Calculated properties

## Au5Ni4 in I4/mmm
LDA results
density of electronic states g(E) within roughly 0.2 eV on either side of the Fermi level: 1.284 states/eV per atom
maximum site-projected spin moment: 0.142 Bohr magnetons

## beta-Nb2C, applied [11-20]–[1-100] shear of +3.38%
HSE06 results
density of electronic states g(E) within roughly 0.2 eV on either side of the Fermi level: 0.292 states/eV per atom

## Lu3O in P63/mcm, ε_biax = +1.6% in the (10-10) plane, all other strains zero
PBEsol results
density of electronic states g(E) within roughly 0.2 eV on either side of the Fermi level: 0.930 states/eV per atom
strain energy: 5.737 meV per atom
mean in-plane stress (negative in compression): 2.717 GPa

## Pt2LaGe2 in P4/nmm
WC results
density of electronic states g(E) within roughly 0.2 eV on either side of the Fermi level: 0.544 states/eV per atom